Simulation summary

1. zinc-blende InP (space group F-43m), neutral P interstitial, 32-atom cell: DFT-PBEsol largest shift of a host atom 0.893 Å